Relaxed structures from a DFT study of Cl on O's site next to Y on Al's site in Al2O3 (R-3c)

They can include metastable forms and reference structures, such as a clean host or a free molecule. Learned potentials proposed many of the starting structures, and made any amorphous part.

A periodic cell (Al75ClO113Y, charge +2, net moment 1 μB), relaxed in HSE06:
190
Lattice="4.7529 10.9763 -4.3267 7.1293 -9.6043 -4.3267 -11.8822 -1.372 -4.3267" pbc="T T T"
O -0.717 -1.481 -11.902
O 1.652 0.13 -11.909
O -0.927 1.367 -11.898
Al 0.013 0.04 -11.058
Al 0.032 -2.62 -10.611
Al -2.375 1.368 -10.561
Al 2.373 1.392 -10.58
O -2.221 -5.277 -9.794
O 1.112 -3.838 -9.805
O 3.212 -2.694 -9.794
O -1.65 -2.89 -9.744
O -4.02 -1.27 -9.734
O 0.744 -1.189 -9.748
O 5.503 -1.235 -9.742
O -1.45 -0.001 -9.737
O 3.313 0.048 -9.741
O -4.019 1.249 -9.737
O 0.723 1.285 -9.742
O 5.485 1.261 -9.722
O -1.66 2.853 -9.728
O 3.09 2.861 -9.718
O -3.849 4.115 -9.721
O 0.902 4.108 -9.718
O -1.658 5.374 -9.743
O -4.019 -4.053 -9.541
Y -0.172 -5.437 -9.448
Al -2.365 -1.367 -8.895
Al 7.127 -1.379 -8.915
Al 2.385 -1.259 -8.901
Al -4.747 2.719 -8.899
Al -0.011 2.745 -8.89
Al 4.744 2.741 -8.883
Al -2.38 6.867 -8.919
Al -4.836 -5.577 -8.82
Al 2.592 -3.83 -8.58
Al -4.771 -8.261 -8.421
Al -4.748 -0.015 -8.412
Al -0.005 0.014 -8.413
Al 4.766 0.021 -8.414
Al 9.517 0.007 -8.42
Al -2.372 4.117 -8.418
Al 2.36 4.112 -8.391
Al -4.728 8.277 -8.446
Al -2.459 -4.078 -8.288
O -0.929 -9.595 -7.569
O -3.126 -8.343 -7.579
O -5.504 -6.78 -7.558
Cl 1.59 -5.468 -7.609
O -5.502 -4.227 -7.565
O 4.079 -4.19 -7.599
O 1.678 -2.579 -7.597
O 6.415 -2.616 -7.559
O -5.684 -1.373 -7.573
O -0.919 -1.378 -7.586
O 8.573 -1.37 -7.554
O 3.848 -1.345 -7.566
O -3.097 -0.115 -7.575
O 1.651 -0.082 -7.578
O 6.413 -0.091 -7.579
O -5.464 1.472 -7.599
O -0.726 1.484 -7.575
O 4.026 1.495 -7.56
O 8.792 1.465 -7.554
O -3.29 2.739 -7.575
O 1.451 2.747 -7.558
O -0.736 4.003 -7.576
O 4.019 4.009 -7.56
O -3.086 5.624 -7.606
O 1.647 5.601 -7.553
O -5.658 6.907 -7.645
O -0.907 6.859 -7.581
O -3.08 8.148 -7.609
O -0.762 -6.776 -7.529
O -3.347 -5.501 -7.526
O -0.801 -4.208 -7.538
O -3.135 -2.601 -7.546
O 6.202 2.748 -7.545
O -5.505 4.013 -7.517
O 8.771 3.987 -7.549
O -7.798 5.539 -7.476
O -8.032 2.824 -7.43
Al 9.524 -2.711 -6.88
Al -4.718 5.547 -6.826
Al -7.145 -6.872 -6.72
Al -2.417 -6.888 -6.715
Al -4.78 -2.729 -6.706
Al 0.003 -2.743 -6.74
Al 4.765 -2.727 -6.717
Al -7.093 1.328 -6.713
Al -2.357 1.353 -6.736
Al 2.376 1.383 -6.727
Al 7.138 1.392 -6.723
Al 0.001 5.478 -6.742
Al 4.745 5.491 -6.739
Al -2.385 9.617 -6.736
Al 2.532 -7.09 -6.574
Al 2.384 -1.361 -6.253
Al 7.074 -1.297 -6.297
Al -4.667 2.721 -6.27
Al -0.001 2.736 -6.257
Al -2.309 6.902 -6.292
Al 7.131 6.867 -6.255
Al 2.375 -9.695 -6.237
Al -4.758 -5.491 -6.204
Al -0.139 -5.519 -6.177
Al 4.758 -5.49 -6.249
Al -7.142 -1.388 -6.246
Al -2.378 -1.371 -6.237
Al 4.752 2.74 -6.239
Al 2.373 6.86 -6.246
O -3.974 4.29 -5.457
O 0.929 -6.878 -5.387
O 5.646 -6.89 -5.409
O 3.129 -5.653 -5.376
O -1.714 -5.603 -5.368
O 7.77 -5.627 -5.416
O -8.775 -3.991 -5.434
O -4.033 -3.998 -5.397
O 0.707 -4.029 -5.415
O 5.46 -4.014 -5.398
O -6.208 -2.752 -5.419
O 3.292 -2.755 -5.418
O -1.462 -2.741 -5.396
O -8.789 -1.462 -5.422
O -4.027 -1.485 -5.397
O 0.733 -1.496 -5.423
O 5.475 -1.48 -5.41
O -6.42 0.048 -5.382
O -1.629 0.1 -5.415
O 3.106 0.123 -5.409
O -8.594 1.441 -5.394
O -3.796 1.35 -5.405
O 0.927 1.375 -5.41
O 5.677 1.365 -5.408
O -6.243 2.414 -5.412
O -1.643 2.623 -5.413
O 3.111 2.656 -5.379
O 0.708 4.225 -5.428
O 5.476 4.227 -5.388
O -1.449 5.5 -5.421
O 3.302 5.49 -5.386
O 5.481 6.746 -5.4
O 0.725 6.753 -5.411
O 3.121 8.317 -5.37
O 0.947 9.572 -5.396
O 3.117 -8.225 -5.337
Al 2.367 -4.133 -4.572
Al -9.506 0.023 -4.571
Al -4.753 -0.01 -4.564
Al 0.016 -0.012 -4.58
Al 4.748 0.011 -4.56
Al -2.353 4.104 -4.583
Al 2.336 4.132 -4.604
Al 4.8 8.262 -4.608
Al 4.767 -8.261 -4.536
Al -2.394 -4.099 -4.542
Al -4.749 -2.743 -4.08
Al -0.005 -2.749 -4.093
Al 4.724 -2.745 -4.083
Al -2.362 1.342 -4.1
Al 2.374 1.373 -4.092
Al -0.035 5.495 -4.115
Al 4.771 5.472 -4.124
Al 2.365 -6.86 -4.018
Al -7.111 1.355 -4.035
O 1.644 -2.864 -3.257
O 4.017 -1.255 -3.255
O 1.456 0.002 -3.263
O -0.728 1.24 -3.254
O 1.62 2.862 -3.259
O -0.93 4.112 -3.254
O 1.61 5.39 -3.316
O 1.64 -5.375 -3.232
O -0.925 -4.117 -3.236
O 3.822 -4.127 -3.245
O -3.099 -2.856 -3.231
O -5.475 -1.28 -3.23
O -0.719 -1.271 -3.245
O -3.288 -0.016 -3.235
O -5.457 1.211 -3.201
O 4.017 1.272 -3.24
O -3.072 2.82 -3.224
Al -2.356 -1.376 -2.408
Al 2.367 -1.372 -2.427
Al -0.056 2.714 -2.412
Al 2.227 4.057 -1.981
Al 0.005 0 -1.939
O 0.93 -1.354 -1.113
O -1.636 -0.129 -1.076
O 0.725 1.485 -1.094

A periodic cell (Al75ClO113Y, charge +1), relaxed in HSE06:
190
Lattice="4.7529 10.9763 -4.3267 7.1293 -9.6043 -4.3267 -11.8822 -1.372 -4.3267" pbc="T T T"
O -0.721 -1.465 -11.903
O 1.647 0.127 -11.898
O -0.931 1.381 -11.875
Al -0.002 0.005 -11.058
Al 0.008 -2.732 -10.572
Al -2.379 1.372 -10.562
Al 2.38 1.371 -10.577
O 3.303 -0.008 -9.758
O 5.49 1.246 -9.765
O -1.621 -5.321 -9.699
O -3.82 -4.11 -9.717
O 0.925 -4.111 -9.727
O 3.09 -2.853 -9.744
O -1.642 -2.839 -9.733
O -3.999 -1.275 -9.745
O 5.496 -1.26 -9.748
O 0.727 -1.248 -9.741
O -1.451 0.007 -9.731
O -4.027 1.255 -9.735
O 0.737 1.278 -9.715
O -1.655 2.851 -9.738
O 3.105 2.861 -9.716
O -3.826 4.103 -9.729
O 0.928 4.12 -9.713
O -1.652 5.376 -9.731
Al -4.752 -5.483 -8.882
Al 0.022 -5.478 -8.872
Al -2.366 -1.372 -8.896
Al 2.379 -1.374 -8.919
Al 7.144 -1.381 -8.9
Al -4.76 2.736 -8.888
Al 4.76 2.699 -8.925
Al -0.021 2.757 -8.9
Al -2.367 6.861 -8.89
Al -2.373 -4.103 -8.401
Al 2.369 -4.12 -8.416
Al -4.737 -0.003 -8.418
Al -0.002 -0.006 -8.424
Al 4.776 -0.042 -8.446
Al 9.521 0.01 -8.423
Al -2.397 4.116 -8.416
Al 2.38 4.124 -8.428
Al -4.746 8.247 -8.408
Al -4.749 -8.225 -8.341
O 4.058 1.45 -7.651
O -0.927 -9.592 -7.579
O -3.099 -8.337 -7.553
O -0.73 -6.744 -7.561
O -3.292 -5.487 -7.56
O 1.45 -5.492 -7.559
O -5.473 -4.237 -7.561
O -0.73 -4.227 -7.555
O 4 -4.225 -7.557
O -3.099 -2.633 -7.563
O 1.637 -2.646 -7.58
O 6.405 -2.632 -7.565
O -5.645 -1.391 -7.581
O -0.92 -1.368 -7.577
O 3.84 -1.409 -7.609
O 8.596 -1.363 -7.584
O -3.104 -0.117 -7.577
O 1.659 -0.141 -7.604
O 6.415 -0.127 -7.584
O -5.484 1.477 -7.58
O -0.736 1.477 -7.574
O 8.784 1.479 -7.572
O -3.306 2.736 -7.571
O 6.211 2.728 -7.578
O -5.454 4.01 -7.556
O -0.753 3.99 -7.602
O 8.755 3.995 -7.554
O -3.107 5.607 -7.576
O -5.661 6.883 -7.559
O -0.921 6.864 -7.571
O -3.099 8.13 -7.577
O -5.478 -6.748 -7.542
O 1.484 2.77 -7.495
O -7.833 5.638 -7.545
O 1.67 5.552 -7.458
O 3.964 4.024 -7.439
Al 2.417 1.305 -6.825
Al -2.374 9.614 -6.751
Al -7.129 -6.875 -6.72
Al -2.372 -6.851 -6.728
Al 2.357 -6.876 -6.729
Al -4.743 -2.752 -6.727
Al -0.014 -2.745 -6.736
Al 4.762 -2.746 -6.732
Al 9.512 -2.706 -6.733
Al 7.16 1.336 -6.735
Al -7.134 1.375 -6.746
Al -2.409 1.36 -6.734
Al -4.744 5.502 -6.725
Al -0.073 5.482 -6.716
Al 4.805 5.578 -6.724
Al 2.375 -9.61 -6.263
Al 2.374 -1.465 -6.287
Al -7.126 -1.383 -6.254
Al -2.383 -1.372 -6.258
Al 7.15 -1.387 -6.256
Al -0.076 2.677 -6.272
Al 4.85 2.679 -6.289
Al 2.378 6.989 -6.282
Al -4.756 -5.488 -6.236
Al -0.001 -5.484 -6.239
Al 4.669 -5.443 -6.236
Al -4.761 2.747 -6.242
Al -9.458 2.88 -6.194
Al -2.399 6.88 -6.248
Al 7.185 6.872 -6.239
O 3.187 -0.083 -5.464
O 0.948 1.298 -5.454
O 3.273 2.283 -5.475
O 3.08 -8.126 -5.402
O 0.891 -6.867 -5.382
O -1.65 -5.601 -5.384
O 3.062 -5.607 -5.397
O 7.835 -5.605 -5.384
O -8.752 -3.984 -5.41
O -4.011 -4.019 -5.383
O 0.728 -4.004 -5.409
O 5.477 -4.014 -5.393
O 3.307 -2.788 -5.414
O -6.197 -2.748 -5.41
O -1.456 -2.73 -5.423
O -8.785 -1.467 -5.417
O -4.026 -1.489 -5.411
O 0.727 -1.496 -5.425
O 5.515 -1.525 -5.414
O -6.417 0.112 -5.422
O -1.662 0.109 -5.414
O 5.732 1.321 -5.428
O -8.598 1.401 -5.41
O -3.856 1.359 -5.415
O -6.399 2.635 -5.393
O -1.695 2.606 -5.405
O -4.033 4.227 -5.4
O 0.42 4.2 -5.411
O 5.448 4.226 -5.394
O -1.524 5.536 -5.385
O 3.498 5.865 -5.421
O 0.749 6.725 -5.397
O 5.603 6.799 -5.379
O 3.123 8.422 -5.421
O 0.922 9.603 -5.42
O 5.571 -6.824 -5.335
Y 2.466 4.163 -5.147
Al -2.35 -4.094 -4.58
Al 2.364 -4.12 -4.556
Al 4.851 -0.066 -4.578
Al -9.517 0.014 -4.569
Al -4.775 -0.009 -4.579
Al -0.024 -0.018 -4.579
Al -2.394 4.12 -4.565
Al 4.776 8.247 -4.566
Al 4.715 -8.239 -4.535
Al 2.521 1.028 -4.252
Al 2.366 -6.862 -4.083
Al 4.757 -2.773 -4.081
Al -4.755 -2.744 -4.092
Al 0.019 -2.726 -4.105
Al -7.135 1.382 -4.094
Al -2.414 1.37 -4.098
Al -0.029 5.483 -4.037
Al 4.808 5.545 -4.036
O -0.911 -4.076 -3.294
O 1.663 -2.862 -3.252
O -3.101 -2.839 -3.251
O -5.483 -1.262 -3.263
O -0.731 -1.25 -3.255
O 1.46 -0.07 -3.273
O -3.316 0.004 -3.253
O 4.06 1.203 -3.269
Cl 1.597 2.705 -3.262
O 1.658 -5.378 -3.241
O 3.839 -4.133 -3.236
O 4.045 -1.286 -3.242
O -0.779 1.248 -3.224
O -5.494 1.256 -3.247
O -3.129 2.852 -3.236
O -0.983 4.116 -3.199
O 3.879 4.161 -3.214
O 1.623 5.41 -3.193
Al 2.39 -1.4 -2.39
Al -2.377 -1.326 -2.408
Al -0.284 2.721 -2.244
Al -0.005 -0.016 -1.917
O 0.933 -1.362 -1.082
O -1.66 -0.078 -1.083
O 0.664 1.48 -1.042

A periodic cell (Al75ClO113Y, charge +2, net moment 1 μB), relaxed in DD-r2SCAN (32.2% exact exchange):
190
Lattice="4.7188 10.8976 -4.2966 7.0782 -9.5354 -4.2966 -11.797 -1.3622 -4.2966" pbc="T T T"
O -0.712 -1.473 -11.817
O 1.639 0.127 -11.825
O -0.921 1.354 -11.814
Al 0.013 0.038 -10.979
Al 0.035 -2.599 -10.535
Al -2.357 1.355 -10.487
Al 2.355 1.379 -10.506
O -2.212 -5.233 -9.726
O 1.107 -3.805 -9.734
O -1.637 -2.87 -9.678
O 3.192 -2.676 -9.723
O -3.993 -1.263 -9.667
O 0.74 -1.181 -9.679
O 5.464 -1.229 -9.674
O -1.441 -0.004 -9.667
O 3.289 0.046 -9.672
O -3.99 1.238 -9.668
O 0.718 1.275 -9.673
O 5.446 1.25 -9.655
O -1.649 2.829 -9.657
O -3.824 4.083 -9.65
O -1.647 5.332 -9.671
O 3.067 2.837 -9.649
O 0.894 4.076 -9.649
O -4.017 -4.011 -9.463
Y -0.168 -5.405 -9.404
Al 7.076 -1.372 -8.854
Al -2.363 6.814 -8.854
Al -2.348 -1.362 -8.832
Al 2.369 -1.252 -8.836
Al -4.712 2.695 -8.834
Al -0.011 2.723 -8.825
Al 4.709 2.719 -8.819
Al -4.809 -5.547 -8.747
Al 2.573 -3.804 -8.519
Al -4.737 -8.207 -8.361
Al -4.714 -0.019 -8.353
Al -0.005 0.011 -8.353
Al 4.73 0.02 -8.357
Al 9.449 0.004 -8.36
Al -2.356 4.085 -8.358
Al -4.693 8.216 -8.387
Al 2.343 4.079 -8.333
Al -2.433 -4.058 -8.232
Cl 1.58 -5.434 -7.559
O -3.064 5.581 -7.551
O -5.615 6.857 -7.591
O -3.057 8.088 -7.555
O -0.922 -9.529 -7.515
O -3.104 -8.285 -7.525
O -5.468 -6.739 -7.5
O -0.758 -6.733 -7.476
O -3.325 -5.465 -7.474
O -5.465 -4.203 -7.51
O -0.793 -4.179 -7.485
O 4.05 -4.162 -7.544
O -3.113 -2.591 -7.497
O 1.667 -2.562 -7.543
O 6.367 -2.599 -7.505
O -5.642 -1.368 -7.52
O -0.912 -1.372 -7.533
O 8.511 -1.365 -7.497
O 3.822 -1.337 -7.512
O -3.075 -0.118 -7.522
O 1.639 -0.082 -7.523
O 6.366 -0.088 -7.529
O -5.425 1.457 -7.547
O -0.721 1.47 -7.52
O 3.996 1.482 -7.507
O 8.728 1.451 -7.5
O -3.266 2.716 -7.521
O 1.441 2.725 -7.503
O 6.158 2.727 -7.491
O -5.468 3.982 -7.458
O -0.731 3.972 -7.521
O 3.989 3.979 -7.506
O 8.707 3.956 -7.495
O 1.635 5.558 -7.499
O -0.899 6.807 -7.527
O -7.971 2.805 -7.374
O -7.736 5.497 -7.424
Al 9.465 -2.695 -6.838
Al -4.683 5.507 -6.775
Al -7.096 -6.826 -6.669
Al -2.4 -6.841 -6.667
Al -4.746 -2.715 -6.658
Al 0.005 -2.726 -6.692
Al 4.729 -2.71 -6.666
Al -7.042 1.313 -6.664
Al -2.339 1.339 -6.687
Al 2.359 1.371 -6.677
Al 7.087 1.384 -6.675
Al 0.001 5.436 -6.693
Al 4.711 5.449 -6.691
Al -2.367 9.545 -6.688
Al 2.513 -7.042 -6.527
Al 7.014 -1.279 -6.261
Al 2.358 -9.628 -6.193
Al -4.727 -5.454 -6.158
Al 4.723 -5.453 -6.205
Al -7.09 -1.384 -6.202
Al -2.361 -1.366 -6.195
Al 2.366 -1.353 -6.208
Al -4.631 2.696 -6.225
Al -0.001 2.715 -6.212
Al 4.717 2.718 -6.195
Al 2.357 6.807 -6.203
Al 7.08 6.815 -6.211
Al -2.292 6.851 -6.248
Al -0.139 -5.481 -6.137
O 5.605 -6.843 -5.37
O 7.711 -5.587 -5.375
O -8.711 -3.965 -5.395
O -4.003 -3.974 -5.357
O 0.703 -4.003 -5.376
O 5.419 -3.989 -5.357
O -6.164 -2.737 -5.38
O -1.452 -2.725 -5.358
O 3.267 -2.737 -5.378
O -8.725 -1.453 -5.383
O -3.997 -1.478 -5.359
O 0.728 -1.487 -5.384
O 5.434 -1.469 -5.371
O -1.616 0.095 -5.377
O 3.083 0.12 -5.37
O -3.767 1.336 -5.367
O -8.533 1.431 -5.354
O 0.919 1.364 -5.369
O 5.635 1.353 -5.37
O -6.192 2.384 -5.373
O -1.631 2.602 -5.374
O 0.704 4.192 -5.388
O -3.944 4.256 -5.419
O -1.439 5.458 -5.382
O 0.721 6.703 -5.373
O 5.443 6.696 -5.362
O 0.94 9.5 -5.357
O 3.094 -8.169 -5.299
O 0.921 -6.831 -5.349
O -1.701 -5.565 -5.331
O 3.107 -5.616 -5.337
O -6.373 0.04 -5.343
O 3.089 2.635 -5.339
O 5.438 4.193 -5.349
O 3.278 5.448 -5.347
O 3.099 8.253 -5.33
Al 2.32 4.099 -4.567
Al 4.766 8.2 -4.573
Al 4.732 -8.204 -4.503
Al -2.377 -4.072 -4.509
Al 2.35 -4.106 -4.538
Al -9.437 0.022 -4.538
Al -4.719 -0.014 -4.531
Al 0.016 -0.014 -4.545
Al 4.713 0.008 -4.526
Al -2.335 4.072 -4.548
Al -4.715 -2.727 -4.052
Al -0.005 -2.732 -4.065
Al 4.69 -2.728 -4.051
Al -2.344 1.329 -4.071
Al 2.356 1.362 -4.061
Al 4.739 5.429 -4.098
Al -0.036 5.453 -4.087
Al 2.348 -6.813 -3.991
Al -7.059 1.342 -4.006
O 1.597 5.353 -3.294
O 1.628 -5.34 -3.209
O -0.917 -4.09 -3.212
O 3.795 -4.101 -3.22
O -3.077 -2.838 -3.207
O 1.632 -2.846 -3.233
O -5.435 -1.275 -3.206
O -0.714 -1.265 -3.221
O 3.986 -1.249 -3.23
O -3.263 -0.02 -3.211
O 1.446 0 -3.238
O -5.417 1.199 -3.176
O -0.723 1.229 -3.229
O 3.988 1.261 -3.217
O -3.049 2.796 -3.201
O 1.61 2.842 -3.232
O -0.922 4.08 -3.23
Al -2.339 -1.37 -2.389
Al 2.349 -1.364 -2.408
Al -0.055 2.693 -2.393
Al 2.209 4.035 -1.96
Al 0.005 -0.002 -1.925
O 0.922 -1.347 -1.103
O -1.624 -0.131 -1.067
O 0.721 1.472 -1.085

A periodic cell (Al75ClO113Y, charge +1), relaxed in DD-r2SCAN (32.2% exact exchange):
190
Lattice="4.7188 10.8976 -4.2966 7.0782 -9.5354 -4.2966 -11.797 -1.3622 -4.2966" pbc="T T T"
O -0.717 -1.45 -11.819
O 1.633 0.129 -11.814
O -0.925 1.375 -11.791
Al -0.003 0.008 -10.979
Al 0.006 -2.709 -10.498
Al -2.364 1.364 -10.488
Al 2.361 1.364 -10.503
O 0.915 -4.079 -9.658
O -1.631 -2.815 -9.663
O 3.066 -2.829 -9.675
O -3.971 -1.264 -9.676
O 0.72 -1.237 -9.672
O 5.455 -1.248 -9.679
O -1.443 0.01 -9.661
O 3.277 -0.005 -9.689
O -3.999 1.249 -9.666
O 5.45 1.241 -9.696
O -1.644 2.833 -9.669
O -3.801 4.077 -9.661
O -1.641 5.341 -9.662
O -1.61 -5.281 -9.631
O -3.795 -4.078 -9.648
O 0.732 1.273 -9.645
O 3.081 2.843 -9.646
O 0.919 4.092 -9.643
Al 2.36 -1.362 -8.854
Al 4.725 2.682 -8.86
Al -4.719 -5.441 -8.818
Al 0.019 -5.436 -8.808
Al -2.351 -1.359 -8.832
Al 7.091 -1.368 -8.836
Al -4.728 2.72 -8.824
Al -0.024 2.74 -8.836
Al -2.352 6.815 -8.826
Al 2.35 -4.088 -8.357
Al -4.705 -0.001 -8.358
Al -0.003 -0.004 -8.364
Al 4.74 -0.04 -8.387
Al 9.451 0.013 -8.364
Al -2.383 4.089 -8.357
Al 2.361 4.097 -8.371
Al -4.716 -8.163 -8.284
Al -2.357 -4.071 -8.343
Al -4.714 8.191 -8.349
O 3.812 -1.396 -7.554
O 1.645 -0.137 -7.55
O 4.027 1.441 -7.597
O -0.921 -9.52 -7.524
O -3.079 -8.273 -7.499
O -5.44 -6.698 -7.488
O -0.727 -6.694 -7.507
O -3.269 -5.445 -7.506
O 1.438 -5.449 -7.505
O -5.436 -4.203 -7.506
O -0.727 -4.194 -7.501
O 3.968 -4.192 -7.503
O -3.078 -2.612 -7.509
O 1.622 -2.625 -7.526
O 6.357 -2.611 -7.511
O -5.605 -1.379 -7.526
O -0.914 -1.355 -7.523
O 8.533 -1.35 -7.53
O -3.084 -0.113 -7.523
O 6.367 -0.123 -7.53
O -5.447 1.468 -7.527
O -0.732 1.468 -7.52
O 8.719 1.471 -7.518
O -3.283 2.719 -7.518
O 6.165 2.712 -7.523
O -5.418 3.985 -7.502
O -0.751 3.965 -7.548
O 8.691 3.97 -7.5
O -7.777 5.601 -7.49
O -3.087 5.569 -7.522
O -5.621 6.837 -7.504
O -0.915 6.817 -7.517
O -3.079 8.075 -7.523
O 1.475 2.756 -7.436
O 3.931 3.999 -7.382
O 1.657 5.511 -7.399
Al 2.4 1.295 -6.774
Al -7.079 -6.823 -6.672
Al -2.356 -6.8 -6.68
Al 2.337 -6.823 -6.679
Al -4.71 -2.73 -6.678
Al -0.016 -2.722 -6.687
Al 4.726 -2.725 -6.683
Al 9.443 -2.684 -6.685
Al 7.108 1.329 -6.686
Al -7.085 1.367 -6.698
Al -2.394 1.353 -6.686
Al -0.078 5.445 -6.666
Al -4.713 5.465 -6.676
Al 4.771 5.543 -6.674
Al -2.359 9.548 -6.702
Al 2.356 -9.539 -6.219
Al -4.723 -5.446 -6.193
Al -0.002 -5.442 -6.195
Al 4.634 -5.402 -6.192
Al 2.355 -1.454 -6.243
Al -7.075 -1.37 -6.209
Al -2.367 -1.36 -6.214
Al 7.098 -1.374 -6.212
Al -4.729 2.73 -6.199
Al -0.08 2.66 -6.227
Al 4.816 2.66 -6.243
Al -9.391 2.863 -6.154
Al -2.385 6.835 -6.204
Al 7.133 6.826 -6.195
Al 2.361 6.944 -6.235
O 3.057 -8.066 -5.363
O 3.039 -5.564 -5.358
O -8.69 -3.953 -5.371
O 0.721 -3.973 -5.37
O 5.436 -3.984 -5.354
O 3.281 -2.766 -5.375
O -6.155 -2.725 -5.371
O -1.448 -2.708 -5.384
O -8.723 -1.453 -5.378
O -3.998 -1.475 -5.372
O 0.72 -1.482 -5.385
O 5.475 -1.512 -5.375
O 3.162 -0.084 -5.423
O -6.372 0.113 -5.383
O -1.652 0.11 -5.375
O 0.939 1.29 -5.416
O 5.69 1.313 -5.388
O -8.539 1.394 -5.372
O -3.832 1.351 -5.376
O 3.254 2.262 -5.435
O -6.355 2.62 -5.354
O -1.686 2.59 -5.366
O -4.006 4.199 -5.361
O 0.406 4.171 -5.371
O 5.407 4.197 -5.355
O 3.473 5.832 -5.38
O 0.742 6.68 -5.358
O 3.1 8.366 -5.382
O 0.913 9.537 -5.381
O 0.881 -6.815 -5.343
O 5.53 -6.773 -5.297
O -1.64 -5.557 -5.344
O 7.778 -5.561 -5.346
O -3.983 -3.989 -5.343
O -1.519 5.501 -5.346
O 5.564 6.755 -5.34
Y 2.445 4.135 -5.135
Al 4.679 -8.177 -4.501
Al -2.334 -4.061 -4.545
Al 2.345 -4.088 -4.522
Al 4.815 -0.064 -4.544
Al -9.45 0.017 -4.535
Al -4.742 -0.006 -4.544
Al -0.026 -0.016 -4.545
Al -2.379 4.094 -4.531
Al 4.74 8.191 -4.532
Al 2.503 1.023 -4.22
Al 2.347 -6.81 -4.054
Al 4.722 -2.751 -4.053
Al -4.722 -2.722 -4.062
Al 0.017 -2.703 -4.075
Al -7.085 1.375 -4.066
Al -2.4 1.363 -4.069
Al -0.031 5.446 -4.008
Al 4.77 5.508 -4.007
O -0.905 -4.044 -3.27
O 1.644 -5.338 -3.217
O 3.811 -4.1 -3.213
O -3.081 -2.816 -3.226
O 1.65 -2.838 -3.228
O -5.446 -1.251 -3.238
O 4.015 -1.275 -3.217
O -0.728 -1.239 -3.231
O 1.449 -0.067 -3.248
O -3.293 0.007 -3.229
O -0.776 1.242 -3.2
O 4.03 1.196 -3.244
O -5.457 1.251 -3.222
Cl 1.582 2.69 -3.245
O -3.109 2.833 -3.212
O -0.979 4.09 -3.174
O 3.851 4.134 -3.192
O 1.609 5.377 -3.171
Al 2.371 -1.387 -2.371
Al -2.361 -1.313 -2.389
Al -0.283 2.705 -2.227
Al -0.006 -0.013 -1.903
O 0.924 -1.349 -1.073
O -1.65 -0.073 -1.074
O 0.658 1.472 -1.034
